compound  space group  method  d character of the VBM (PBEsol+U+V) [%]  mean linear-response U [eV]  mean extended Hubbard parameter V for metal–ligand pairs (linear response) [eV]
tetragonal FeB₂O₄  No. 82  PBEsol+U+V  33  6.70  0.72
CoSiF6  R-3  PBEsol+U+V  25  7.82  1.33